Calculated properties

compound	system	method	remark	solution energy (corundum and H₂O consumed, monoclinic HfO₂ formed) [eV per Al]
unsupported 6-cation-layer (111) slab cleaved from ferroelectric o-HfO₂ (Pca21)	polar axis c, with 1 × (OH⁻ added on the positive face and H⁺ added on the negative face), doped with 1 Al for Hf and 1 interstitial H per 45 Å² cell, dopants in the outermost cation layer at the polarization's negative face	r2SCAN+rVV10	not checked against measurements; includes a lasting rearrangement of the host	-0.213